{"formula": "amorphous InGaO_x (In/Ga = 1/5)", "case": "Ga atom (bonded to 5 O at 1.86 to 2.09 Å), defect-free quenched configuration #1", "xc": "r2SCAN with semicore states", "remark": "such values missed their lab check; a learned potential made the glass", "NQCC C_Q for Ga-71 [MHz]": 21.0}
{"formula": "amorphous InGaZnO4 of low density (5.53 g/cm³)", "case": "Ga atom (neighbours O at 1.79, 1.82, 1.88 and 1.90 Å; nearest metal In at 2.96 Å; 3.01 Å from the defect) at interstitial H (charge +1; as a hydroxyl; nearest metals In at 2.6 Å, Ga at 2.6 Å, In at 3.0 Å, Ga at 3.0 Å and Zn at 3.5 Å)", "xc": "HSE06 on r2SCAN geometries", "remark": "such values missed their lab check; a learned potential made the glass; includes a lasting rearrangement of the glass", "NQCC C_Q for Ga-71 [MHz]": 23.0, "EFG asymmetry parameter η": 0.51}
{"formula": "amorphous InGaZnO_x (In/Ga/Zn molar ratio 1/3/2)", "case": "Ga atom (bonded to 5 O; 2.60 Å from the defect) at an O vacancy (charge +2; the missing O was bonded to 1 In, 1 Ga and 1 Zn; nearest metals Zn at 1.7 Å, Ga at 2.0 Å, In at 2.3 Å, Ga at 2.6 Å and Ga at 2.8 Å)", "xc": "HSE06 on r2SCAN geometries", "remark": "such values missed their lab check; a learned potential made the glass", "NQCC C_Q for Ga-71 [MHz]": 18.4}
{"formula": "amorphous InGaZnO_x (In/Ga/Zn molar ratio 1/2/1)", "case": "Ga atom (bonded to 4 O at 1.80 to 1.87 Å), defect-free quenched configuration #1", "xc": "HSE06 on r2SCAN geometries", "remark": "such values missed their lab check; a learned potential made the glass", "NQCC C_Q for Ga-71 [MHz]": 30.5}